First-principles data

Compound	Symmetry	Case	Method	Remark	Result
MgAg4Al2	R-3m	(0001) surface, 13.9 Å film	r²SCAN	-	near-Fermi-level density of states (DOS, window half-width ≈ 0.2 eV) 0.263 states/eV per atom
TiRu6Si5	Cmmm	(0 1 0) facet, 18.7 Å thick	HSE	-	near-Fermi-level density of states (DOS, window half-width ≈ 0.2 eV) 0.204 states/eV per atom
HfPd2Au	P4/mmm	(1 1 0) facet, 9.7 Å thick	GGA-PBEsol	-	near-Fermi-level density of states (DOS, window half-width ≈ 0.2 eV) 0.434 states/eV per atom
Ag6ZnSn2	Immm	-	HSE	-	near-Fermi-level density of states (DOS, window half-width ≈ 0.2 eV) 0.278 states/eV per atom
Co3Ga2Al2	R-3m	(0001) facet, 12.8 Å thick	HSE	-	near-Fermi-level density of states (DOS, window half-width ≈ 0.2 eV) 0.574 states/eV per atom
Mg3Pd4Al2	P-3m1	(10-10) surface, 11.3 Å film	GGA-PBEsol	-	near-Fermi-level density of states (DOS, window half-width ≈ 0.2 eV) 0.371 states/eV per atom
Ag4Cu	R-3m	(0001) facet, 11.4 Å thick	HSE	-	near-Fermi-level density of states (DOS, window half-width ≈ 0.2 eV) 0.247 states/eV per atom
V5Ir	Cmmm	(1 0 0) facet, 6.4 Å thick	r2SCAN+rVV10	-	near-Fermi-level density of states (DOS, window half-width ≈ 0.2 eV) 0.965 states/eV per atom
Heusler MgPd2Sb	-	(1 1 0) facet, 9.1 Å thick	r2SCAN+SOC	doubtful	near-Fermi-level density of states (DOS, window half-width ≈ 0.2 eV) 0.317 states/eV per atom
TaW5Mo4	P4/mmm	-	r2SCAN+rVV10+SOC	doubtful	near-Fermi-level density of states (DOS, window half-width ≈ 0.2 eV) 0.486 states/eV per atom
SrCa2Pd2	P4/mbm	(1 0 0) facet, 11.8 Å thick	WC	doubtful	near-Fermi-level density of states (DOS, window half-width ≈ 0.2 eV) 0.367 states/eV per atom
Ru5Rh	C2/m	(1 0 0) facet, 9.4 Å thick	DFT-LDA	-	near-Fermi-level density of states (DOS, window half-width ≈ 0.2 eV) 1.246 states/eV per atom
CuIn3	P2_1/m	(0 1 0) facet, 7.9 Å thick	HSE	doubtful	near-Fermi-level density of states (DOS, window half-width ≈ 0.2 eV) 0.389 states/eV per atom
NbCrSi	P-62m	(10-10) facet, 11.4 Å thick	r²SCAN	-	near-Fermi-level density of states (DOS, window half-width ≈ 0.2 eV) 0.453 states/eV per atom; spin polarization P close to the Fermi level -40.05 %; highest spin magnetic moment among all atomic sites 2.885 μ_B
LuPb2	I4/mmm	(110) surface, 10.9 Å film	r²SCAN	-	near-Fermi-level density of states (DOS, window half-width ≈ 0.2 eV) 0.829 states/eV per atom
ZrNiGe	P6_3mc	(11-20) facet, 6.1 Å thick	GGA-PBEsol	-	near-Fermi-level density of states (DOS, window half-width ≈ 0.2 eV) 1.115 states/eV per atom
AgZnTe2	I-42d	-	vdW-DF2	-	near-Fermi-level density of states (DOS, window half-width ≈ 0.2 eV) 0.662 states/eV per atom
Y3ZnGa2	P-3m1	(10-10) facet, 12.9 Å thick	HSE	-	near-Fermi-level density of states (DOS, window half-width ≈ 0.2 eV) 0.539 states/eV per atom
Ti4Mo	P2_1/m	(1 0 0) facet, 8.9 Å thick	HSE	-	near-Fermi-level density of states (DOS, window half-width ≈ 0.2 eV) 0.823 states/eV per atom
Ba2AuCuAs2	P-6m2	-	vdW-DF-C09	-	near-Fermi-level density of states (DOS, window half-width ≈ 0.2 eV) 0.099 states/eV per atom
MgScRhPd	-	(110) film, about 11 Å thick, with Ag for the outermost Mg	r²SCAN	-	near-Fermi-level density of states (DOS, window half-width ≈ 0.2 eV) 0.385 states/eV per atom
CaTl3	Pm-3m	(1 1 1) facet, 5.5 Å thick	r²SCAN	doubtful	near-Fermi-level density of states (DOS, window half-width ≈ 0.2 eV) 0.459 states/eV per atom
CoSn4	P4/nbm	(1 0 0) facet, 6.2 Å thick	r2SCAN+SOC	-	near-Fermi-level density of states (DOS, window half-width ≈ 0.2 eV) 0.260 states/eV per atom; highest spin magnetic moment among all atomic sites 1.056 μ_B; magnitude of the largest atomic orbital magnetic moment 0.054 μ_B
TaAu5	P4/mmm	-	HSE	-	near-Fermi-level density of states (DOS, window half-width ≈ 0.2 eV) 0.355 states/eV per atom